At the revPBE+D3 level, hexagonal rubidium antimonide (-4.5% strain along [1-100], no Poisson relaxation) (remark: without LO-TO splitting) shows a top zone-centre optical mode of 96 cm-1.
According to MACE-MPA-0 (machine-learned potential), GeSc2Se4 in I-4m2 (remark: without LO-TO splitting) has a top zone-centre optical mode of 216 cm-1.